DFT results

ZrTi2SSe5 [P3m1] was studied in rVV10, where its K0 equals 37 GPa.
Within MACE-MPA-0 (machine-learned potential), orthorhombic Cu2ZnSiS2Se2 [Fmm2, No. 42] is found to have a K0 of 68 GPa.
Rh4GaAlSn2 [Pmmm] was studied in MACE-MPA-0 (machine-learned potential), where its K0 equals 159 GPa.
monoclinic La2YFe3Si6 [C2/m, No. 12] was studied in PBEsol, where its K0 equals 129 GPa.
tetragonal BaAgSiGe2 [I4mm, No. 107] was studied in PET-OMat-S (machine-learned potential), where its K0 equals 57 GPa.
Within PET-OMat-S (machine-learned potential), MgRh2In [P4/mmm] is found to have a K0 of 135 GPa.
cubic Au7Ge [Fm-3m, No. 225] was studied in PBEsol, where its K0 equals 157 GPa.
CoZnI3Br [P1] was studied in rVV10, where its K0 equals 11 GPa.